1. yttrium niobate (YNbO<sub>4</sub>) in P2/c, +1% biaxial strain in the (010) plane: DFT-PBEsol longest distance from Y to its first shell of neighbours 2.419 Å, strain normal to the (010) plane -0.914 %
2. YSc<sub>2</sub>Ga<sub>2</sub>N<sub>5</sub> in Imm2, -1.6% uniaxial strain along [001]: DFT-r2SCAN longest distance from Y to its first shell of neighbours 2.365 Å, mean transverse strain 0.368 %
3. Y<sub>6</sub>ScGaN<sub>8</sub> in C2/m, -1% uniaxial strain along [001]: DFT-PBE longest distance from Y to its first shell of neighbours 2.448 Å, mean transverse strain 0.234 %
4. Y<sub>2</sub>HfTiO<sub>7</sub> in Cm, at 2.5 GPa: DFT-r2SCAN longest distance from Y to its first shell of neighbours 2.575 Å, change in volume -1.810 %
5. KYSn<sub>2</sub>O<sub>6</sub> in Amm2: DFT-r2SCAN longest distance from Y to its first shell of neighbours 2.422 Å
6. Y6TaNbO14 in C2/m, +0.75% biaxial strain in the (010) plane: DFT-PBE longest distance from Y to its first shell of neighbours 2.615 Å, strain normal to the (010) plane -0.608 %
7. perovskite yttrium chromite, +2% biaxial strain in the (100) plane: DFT-r2SCAN (remark: not the ground state) longest distance from Y to its first shell of neighbours 2.732 Å, strain normal to the (100) plane -1.756 %
8. YScGaN<sub>3</sub> in Imm2, -3% biaxial strain in the (001) plane: DFT-PBEsol longest distance from Y to its first shell of neighbours 2.386 Å, strain normal to the (001) plane 1.968 %